Computed values

[SCAN] La3YO6 (R-3): E_f = -3.8 eV/atom
[PBEsol] BaCo2Ge2 (I4/mmm): atomic volume = 19 Å^3/atom
[HSE06] Cs2CuMnCl6 (C2/m): calculated band gap = 1.8 eV
[r2SCAN] Ba2MgH6 (P-3m1): E_f = -0.6 eV/atom
[r2SCAN+rVV10] Sr3Al2O6 (I4/mmm): shear modulus = 78 GPa, Young's modulus of elasticity = 196 GPa
[r2SCAN] LiSiB (F-43m): energy of the ZrBeSi-type phase relative to this phase = 56 meV atom⁻¹
[r2SCAN] ScMn6Si6 (P6/mmm): bulk modulus K = 164 GPa
[r2SCAN] PbUO2(SeO3)2 (Pmc2_1), (010) surface plane: γ_surf = 0.2 J/m²